First-principles data

When Sn2CsF5 (I4/mmm) is calculated with rev-vdW-DF2, the hole mass (harmonic mean over directions) is 0.847 m_e. We ran HSE06 on Rb3AgI2 (Immm) and found that its density is 3.302 g/cm³, its mean distance to the nearest neighbour is 3.719 Å, its lattice constant a is 5.256 Å, its lattice constant b is 7.454 Å, its lattice constant c is 15.87 Å and its mean distance from the Ag site to its 6 nearest neighbours is 3.739 Å. We ran r2SCAN+D3(BJ) on AlAsGeSe (P3m1) (remark: without LO-TO splitting) and found that its highest zone-center phonon frequency is 421 cm-1. When Zn2IrSr (R3m) ((0001) plane strained biaxially by -4.5%) is calculated with r2SCAN (remark: without LO-TO splitting), the highest zone-center phonon frequency is 281 cm-1. When ZnRh3Ca2 (R-3m) is calculated with PBEsol, the density of states within about 0.4 eV of the Fermi level is 0.861 states/eV per atom and the highest zone-centre vibration of the computed cell is 266.5 cm⁻¹. When hcp Ni (P63/mmc) is calculated with r2SCAN (remark: without LO-TO splitting), the highest zone-center phonon frequency is 290 cm-1. We ran r2SCAN on CdAg2GeS2TeSe (P1) and found that its formation energy is -0.4 eV/atom. We ran HSE03 on Zr4SnC2As (P-6m2) and found that its calculated band gap is 0.0 eV. We ran SCAN+rVV10 on FeNb2 (P-3m1) (using the Nb2Ru cell parameters) and found that its net magnetic moment is 0.4 μB/atom. When LaSbO3 (R3m) is calculated with r2SCAN, the lowest optical phonon at the zone centre (negative if imaginary) is 122.0 cm⁻¹, the mean lattice thermal conductivity at 300 K is 2.745 W/(m K), the lattice thermal conductivity across the c axis at 300 K is 3.091 W/(m K), the lattice thermal conductivity along the c axis at 300 K is 2.052 W/(m K) and the mean lattice thermal conductivity at 300 K with a single isotope of each element is 2.748 W/(m K). We ran r2SCAN on TlIrNbLi (F-43m) and found that its formation energy is -0.3 eV/atom. We ran GW (G0W0@HSE06) on InKC2O6 (R-3) ((0001) in-plane biaxial strain of +1.6%, no out-of-plane cell relaxation) and found that its calculated smallest direct gap is 7.581 eV.